ScInMnSe₃ in Cmcm, no. 63, Pb replacing In (PbIn), 1 of 6 replaced by HSE06 (remark: not the ground state; doubtful: it includes the strain energy of another functional's geometry) => substitutional energy 0.53 eV
Y₂Te₃(100) slab in Fddd, no. 70, 8.6 Å slab by HISS => computed energy gap 1.78 eV
DyRh₂Si₂ in I4/mmm, no. 139 by PBEsol => net magnetization 0.96 μB per atom
Pb7Se6Te in R-3m, neutral Se vacancy (site 2 of 3), 42-atom cell, from the pure elements by r2SCAN => formation energy 2.60 eV
Mo4Te5S3 in Cm by rev-vdW-DF2 => V/N 23.2 Å^3/atom
K3NbSe2Te2 in Fmm2 by WC => computed smallest direct gap 1.295 eV
Hf₂ZrSe₂Te₄ in P3m1, no. 156, P replacing Se (PSe) (next to 3 Zr), 1 of 8 replaced by MS-B86bl (remark: doubtful: it includes the strain energy of another functional's geometry) => substitutional energy 1.35 eV
NiGe4 in P4/nbm by HSE06 (remark: doubtful: it includes the strain energy of another functional's geometry) => heat of formation 0.07 eV/atom